Computed values

* p(2×2)-O/Ir(111) (0.25 ML, fcc hollow), surface Ir atom (bonded to 9 Ir, and to C of the adsorbate; 1.1 Å below the adsorbate-free surface's top heavy atom) beside reacted CF (split into CO (with O from the slab, on Ir) and F (on Ir)), coverage 0.98 per nm²: PBEsol ΔSCF on r2SCAN+rVV10 geometries (remark: its lab check passed, but had no case like this; other products may be lower) binding energy E<sub>b</sub> of the iridium 4f7/2 level with respect to the Fermi energy after calibration to one experimental line 60.87 eV, Ir 4f7/2 CLS relative to the substrate component 0.06 eV